1. Ba2RhPt3Sn4 [P-4m2], 119Sn Mössbauer spectrum: DFT-r2SCAN average isomer shift relative to CaSnO$_{3}$ or SnO$_{2}$ 1.80 mm/s
2. Sc$_{5}$Zr$_{5}$Sn$_{6}$ intermetallic [Amm2], tin-119 Mössbauer spectra: DFT-r2SCAN average isomer shift relative to CaSnO$_{3}$ or SnO$_{2}$ 1.73 mm/s
3. Ir$_{2}$AgSn$_{4}$ intermetallic [R$\bar{3}$m], tin-119 Mössbauer spectra: DFT-r2SCAN average isomer shift relative to CaSnO$_{3}$ or SnO$_{2}$ 1.78 mm/s
4. Ag2Sn3I8 [C2/m], 119Sn Mössbauer spectrum: r2SCAN+rVV10 average isomer shift relative to CaSnO$_{3}$ or SnO$_{2}$ 4.06 mm/s
5. barium tin oxide Ba$_{4}$Sn$_{2}$O [P2$_{1}$/m], tin-119 Mössbauer spectra: DFT-r2SCAN average isomer shift relative to CaSnO$_{3}$ or SnO$_{2}$ 1.99 mm/s
6. silver magnesium tin selenide AgMgSn$_{2}$Se$_{4}$ [P2/m], tin-119 Mössbauer spectra: DFT-r2SCAN average isomer shift relative to CaSnO$_{3}$ or SnO$_{2}$ 3.43 mm/s
7. bismuth americium tin oxide BiAm$_{3}$Sn$_{4}$O$_{14}$ [R$\bar{3}$m], tin-119 Mössbauer spectra: DFT-r2SCAN average isomer shift relative to CaSnO$_{3}$ or SnO$_{2}$ 0.14 mm/s
8. tin antimonide Sn$_{3}$Sb [C222], tin-119 Mössbauer spectra: r2SCAN+rVV10 average isomer shift relative to CaSnO$_{3}$ or SnO$_{2}$ 2.54 mm/s
9. La2Ag2Sn3 [Cmcm], 119Sn Mössbauer spectrum: DFT-r2SCAN average isomer shift relative to CaSnO$_{3}$ or SnO$_{2}$ 1.86 mm/s
10. palladium tin arsenide Pd$_{12}$Sn$_{3}$As [P4/mmm], tin-119 Mössbauer spectra: DFT-r2SCAN average isomer shift relative to CaSnO$_{3}$ or SnO$_{2}$ 1.69 mm/s
11. CoInSn4 [C2/c], 119Sn Mössbauer spectrum: DFT-r2SCAN average isomer shift relative to CaSnO$_{3}$ or SnO$_{2}$ 2.52 mm/s
12. Mg$_{2}$RuIrSn$_{4}$ intermetallic [Amm2], tin-119 Mössbauer spectra: DFT-r2SCAN average isomer shift relative to CaSnO$_{3}$ or SnO$_{2}$ 1.75 mm/s
13. Mg$_{6}$Pt$_{2}$Sn intermetallic [Immm], tin-119 Mössbauer spectra: DFT-r2SCAN average isomer shift relative to CaSnO$_{3}$ or SnO$_{2}$ 1.94 mm/s
14. SrSn3 [P4mm], 119Sn Mössbauer spectrum: DFT-r2SCAN average isomer shift relative to CaSnO$_{3}$ or SnO$_{2}$ 2.54 mm/s
15. Y$_{6}$Co$_{2}$Sn intermetallic [Immm], tin-119 Mössbauer spectra: DFT-r2SCAN average isomer shift relative to CaSnO$_{3}$ or SnO$_{2}$ 1.77 mm/s
16. Pt15AlSn4 [P4/mmm], 119Sn Mössbauer spectrum: DFT-r2SCAN average isomer shift relative to CaSnO$_{3}$ or SnO$_{2}$ 1.43 mm/s